When La₂TiWS₆ [P1, triclinic] is calculated with r2SCAN+rVV10, the magnetic moment per atom is 0.00 Bohr magnetons per atom. When GeW2O7 [P2/c] is calculated with r2SCAN+U+rVV10, the magnetic moment per atom is 0.00 Bohr magnetons per atom. When SrCaMoO₅ [P2₁, monoclinic] is calculated with DFT-r2SCAN, the magnetic moment per atom is 0.00 Bohr magnetons per atom. When Cr₂GeC [R3̄m, rhombohedral] is calculated with DFT-r2SCAN, the magnetic moment per atom is 0.00 Bohr magnetons per atom. We ran r2SCAN+rVV10 on Tm₅OsTe₄ [I4/mmm, tetragonal] (remark: 4f moments left out; the magnetic order is undecided) and found that its magnetic moment per atom is 0.01 Bohr magnetons per atom. When CaV₅O₇ [P2₁, monoclinic] is calculated with r2SCAN+U, the magnetic moment per atom is 0.00 Bohr magnetons per atom. We ran DFT-r2SCAN on SrC₂-II [C2/c, monoclinic] and found that its magnetic moment per atom is 0.00 Bohr magnetons per atom. We ran DFT-r2SCAN on BaMn₄O₁₂ [Im3̄m, cubic] and found that its magnetic moment per atom is 0.00 Bohr magnetons per atom. We ran DFT-r2SCAN on SrZnSn₅ [Cmc2₁, orthorhombic] and found that its magnetic moment per atom is 0.00 Bohr magnetons per atom. When CuInTe2 [Pmc21] is calculated with r2SCAN+rVV10, the magnetic moment per atom is 0.00 Bohr magnetons per atom. We ran DFT-r2SCAN on PrNd3 [I4/mmm] (remark: 4f moments left out) and found that its magnetic moment per atom is 0.00 Bohr magnetons per atom. When BaCrMoTe₄ [Pnma, orthorhombic] is calculated with DFT-r2SCAN, the magnetic moment per atom is 0.86 Bohr magnetons per atom. When MgFeCu₂ [P4/nmm, tetragonal] is calculated with DFT-r2SCAN (remark: the magnetic order is undecided), the magnetic moment per atom is 0.70 Bohr magnetons per atom. When PdTiS₂ [P1̄, triclinic] is calculated with r2SCAN+rVV10, the magnetic moment per atom is 0.00 Bohr magnetons per atom. When Sr₃NiO₄ [Immm, orthorhombic] is calculated with r2SCAN+U, the magnetic moment per atom is 0.00 Bohr magnetons per atom. We ran HSE06+D3 on Rb₂CuFeCl₆ [Fm3̄m, cubic] and found that its magnetic moment per atom is 0.00 Bohr magnetons per atom. When Y₃WN₅ [P4/nmm, tetragonal] is calculated with DFT-r2SCAN, the magnetic moment per atom is 0.00 Bohr magnetons per atom. We ran DFT-r2SCAN on NaGaS₂ [I4̄2d, tetragonal] and found that its magnetic moment per atom is 0.00 Bohr magnetons per atom. We ran r2SCAN+rVV10 on NiScSe [Immm, orthorhombic] (remark: the magnetic order is undecided) and found that its magnetic moment per atom is 0.08 Bohr magnetons per atom. When LuOsPd [Imma, orthorhombic] is calculated with DFT-r2SCAN, the magnetic moment per atom is 0.00 Bohr magnetons per atom. We ran DFT-r2SCAN on CaZnSnN₂ [Pbcn, orthorhombic] and found that its magnetic moment per atom is 0.00 Bohr magnetons per atom. We ran DFT-r2SCAN on ScFeGe [Pnnm, orthorhombic] and found that its magnetic moment per atom is 0.00 Bohr magnetons per atom. We ran DFT-r2SCAN on Tl₃Cu₈Co₂S₈ [I4/mmm, tetragonal] and found that its magnetic moment per atom is 0.00 Bohr magnetons per atom. When La8Ti5Tc3O28 [R-3m] is calculated with r2SCAN+U, the magnetic moment per atom is 0.00 Bohr magnetons per atom. When BaZnSbTe₄ [I4/mcm, tetragonal] is calculated with DFT-r2SCAN, the magnetic moment per atom is 0.00 Bohr magnetons per atom. When Mn₃FeAl₁₁ [P1, triclinic] is calculated with DFT-r2SCAN, the magnetic moment per atom is 0.22 Bohr magnetons per atom. We ran r2SCANh on HgAs₂S₄ [C2, monoclinic] and found that its magnetic moment per atom is 0.00 Bohr magnetons per atom. We ran DFT-r2SCAN on YIn₃N₄ [Cmc2₁, orthorhombic] and found that its magnetic moment per atom is 0.00 Bohr magnetons per atom. When BaAuGaSe₃ [P4/mcc, tetragonal] is calculated with DFT-r2SCAN, the magnetic moment per atom is 0.00 Bohr magnetons per atom. We ran r2SCAN+rVV10 on Cd₂BeTe₃ [C2, monoclinic] and found that its magnetic moment per atom is 0.00 Bohr magnetons per atom. We ran DFT-r2SCAN on Ti₂Zn₃Si [P4/mmm, tetragonal] (remark: the magnetic order is undecided) and found that its magnetic moment per atom is 0.08 Bohr magnetons per atom. When Cr₂Mo₃N₆ [Cm, monoclinic] is calculated with DFT-r2SCAN, the magnetic moment per atom is 0.00 Bohr magnetons per atom.